DFT results

[r²SCAN+rVV10] C16H14K2N6O5 (space group C2): C46 = 1.5 GPa
[DFT (r2SCAN)] Ca2Pt5Ga4 (space group Fmmm): C11 = 237 GPa, C12 = 66.2 GPa, C13 = 95.1 GPa, C22 = 158 GPa, C23 = 83.8 GPa, C33 = 219 GPa